HSE06 run on beta-silicon carbide, N_i, 3C polytype, charge 0, spin 1/2, about C2v symmetry, nucleus: C with 4 Si at 1.85 to 1.89 Å, 2.79 Å from the atom with the most spin, mean of 4 alike finished: isotropic HFCC for ¹³C = 16.1 MHz, ¹³C anisotropic hyperfine parameter b (A∥ = a + 2b) = 2.65 MHz, Voronoi spin population of the atom = 0.024 electrons, atomic s spin population ρ_s (PAW sphere) = 0.003 electrons, integrated p spin density inside the atomic PAW sphere = 0.012 electrons